Simulation summary

Pd6Si5 (P21/m), Pd/Si site exchange, charge: 0 by r²SCAN => formation energy of a close antisite pair 1.27 eV
TiBa2Si2O8 (P4bm), Si/Ti site exchange, charge: 0 by r²SCAN => formation energy of a close antisite pair 1.98 eV
InBiS (C2/m), Bi/In site exchange, charge: 0 by r2SCAN+rVV10 (remark: ends as another defect, in which an exchanged atom lies far from the site that it was given) => formation energy of a close antisite pair 1.35 eV
Ca5Si2N6 (C2/m), Ca/Si site exchange, charge: 0 by r²SCAN => formation energy of a close antisite pair 4.51 eV